A surface O atom (bonded to H and Si, and to La of the adsorbate; level with the adsorbate-free surface's top heavy atom) beside the adsorbed product of the step La-O-H* + Hf(NMe2)4 → La-O-Hf(NMe2)3* + HNMe2 (earlier: LaCp3 binds at O-H and loses Cp as CpH, then H2O replaces the grafted group's Cp with OH, releasing CpH (twice)) on α-cristobalite SiO2(101) with 4.9 single silanols per nm² (coverage 0.61 per nm²) was studied in r2SCAN+rVV10 (remark: the product may have lower forms), where its d(O–H) equals 0.97 Å, its d(O–Si) equals 1.65 Å and its surface–adsorbate O–La bond length equals 2.76 Å.
Within r2SCAN+rVV10, a surface O atom (bonded to H and 2 Al; donating an H bond to O; 2.6 Å below the adsorbate-free surface's top heavy atom) beside intact adsorbed HfBr4 on amorphous Al2O3 surface with OH at an areal density of 7.2 nm⁻² (coverage 0.90 per nm²) (remark: one small patch, and a learned potential made the glass; the surface is metastable, as it has a lower form; a bond of the surface opens) is found to have a d(O–H) of 0.99 Å, a shortest O–Al bond length of 1.78 Å, a longest O-Al bond distance of 1.79 Å and a r(H···O) as hydrogen-bond donor of 1.76 Å.